Calculated properties

Tm₂PtN₂ in I4/mmm
functional: HSE06 hybrid DFT
remark: without scattering by electrons; metallic, and in good metals electrons carry most of the heat; the lattice part leaves out scattering by electrons, so may be too high
phonon thermal conductivity along a at room temperature from the BTE with HSE06 force constants: 14.40 W/mK
lattice contribution to the thermal conductivity along b at room temperature (Boltzmann transport, HSE06 hybrid functional): 14.40 W/mK
lattice thermal cond. κ_latt ∥ c (T = 300 K, HSE06, Boltzmann eq.): 12.69 W/mK
direction-averaged LTC in the isotopically pure limit at room temperature (phonon BTE at the HSE06 level): 13.91 W/mK
highest principal lattice thermal conductivity at room temperature from the Peierls–Boltzmann equation with the HSE06 hybrid functional: 14.40 W/mK

PdIn₆Sn₂ in C2, (001) surface
functional: r2SCAN+rVV10
work function: 4.15 eV

Bi₃Te₄ in R3̄m
functional: PBEsol with the coupling to phonons
Sommerfeld constant γ: 13.17 mJ/(mol K²)

Nb3Ni in Pm-3n, (111) surface, no spin
functional: r2SCAN meta-GGA
γ_surf: 2.43 J/m^2

AgCdInSe₃ in Cm
functional: r2SCAN meta-GGA
atomic volume: 28.4 Å^3/atom

Ba₂OTe in P4/nmm
functional: r2SCAN meta-GGA
density ρ: 4.68 g/cm3
energy relative to competing phases: 231 meV per atom
atomization energy per atom: 4.55 eV/atom

Sc6Sb5Te in C2/m
functional: the Boltzmann equation for a metal (r2SCAN, scaled by Ziman's formula, with PBEsol's spin-orbit correction)
electrical resistivity due to phonon scattering at 77 K in the Ziman approximation, using r2SCAN with any correction for spin-orbit interaction: 2.56 uOhm cm

CuSbS₂ in Pnma
functional: r2SCAN+D3
average sound velocity vm: 2.75 km s⁻¹
maximum speed of sound in any direction: 4.80 km s⁻¹
minimum sound velocity over all directions: 2.28 km s⁻¹
polycrystalline specific acoustic impedance ρv_L: 22.2 MRayl
κ_min (Cahill, 300 K): 0.65 W/mK

Hg₄In₅Te in C2/m
functional: r2SCAN meta-GGA
formation energy: -0.08 eV/atom

ordered Mg₀.₂₅Cd₀.₇₅S in P4̄3m
functional: HSEsol
low-frequency dielectric constant: 7.9

Li₄GeO₄ in Cmcm
functional: r2SCAN meta-GGA
bulk modulus K: 91 GPa

Zr2S3 in C2/m
functional: r2SCAN meta-GGA
magnetization M: 0.00 Bohr magnetons per atom

La₂Zr₃Si₄ in P2₁/c
functional: r2SCAN meta-GGA
formation energy: -0.86 eV/atom

RhZn₄ in I4/m
functional: r2SCAN meta-GGA
lowest principal value of ρe-ph at room temperature from r2SCAN with any correction for spin-orbit interaction: 16.07 uOhm cm

Y4BiSe2 in Cmcm
functional: r2SCAN meta-GGA
shear modulus μ: 28 GPa
tensile modulus: 74 GPa

spinel ZnSc₂Se₄
functional: G₀W₀@r2SCAN (with r2SCAN's spin-orbit coupling added)
theoretical energy of the minimum direct gap above Eg in G₀W₀ with SO coupling: 0.00 eV

SrMg₂Zn₃ in Cmmm
functional: r2SCAN meta-GGA
bulk modulus K: 46 GPa

Hf2AlGe3 in Amm2, spin-orbit: if heavy
functional: Eliashberg theory (on r2SCAN's linear response, with PBEsol's spin-orbit correction)
superconducting transition temperature from isotropic Eliashberg theory: 0.0 K
anisotropic Eliashberg Tc (r2SCAN, with any spin-orbit correction): 0.0 K
electron-phonon mass enhancement parameter λ: 0.29
logarithmic average phonon frequency ω_log in r2SCAN, including any spin-orbit correction: 16.8 meV
Sommerfeld coefficient γ (r2SCAN, SOC-corrected where applicable): 4.78 mJ/(mol K²)
λ × mean-squared phonon energy from r2SCAN (SOC correction included, if any): 119 meV²

ZnMnCr₄S₈ in F4̄3m, start: r²SCAN
functional: DFT (r2SCAN)
band gap of the r2SCAN starting point for G0W0: 1.01 eV

Hf2AsTe2 in R-3m
functional: Meep, on r2SCAN+rVV10
photomask dense-line image contrast: 96.3 %
mask ΔBF between two pitches: 5.9 nm

ordered Sb₂Te₁.₅Se₁.₅ in P2₁/m
functional: PBEsol, with the gap widened to HSE06's
ε∞ (scissor-corrected to the HSE06 gap): 21.9
static permittivity εs (HSE06-corrected band gap): 103.0

NaCa3IrO6 in R-3c, (11-20) surface
functional: r2SCAN meta-GGA
γ_surf: 1.01 J/m^2

Zr₄BN in Cmmm
functional: r2SCAN meta-GGA
magnetization M: 0.00 Bohr magnetons per atom

Ti₃BiTe in P4/nmm, wavelength: 633, thickness: 10
functional: r2SCAN meta-GGA
yellowness (b*): 3
metric chroma (C*): 3
solar absorptance αs (flat surface): 51 %
luminous transmittance in daylight (10 nm film): 29 %
hyperbolic bandwidth: 0.00 eV
reflectivity difference ΔR between polarisations at λ = 633 nm: 17 points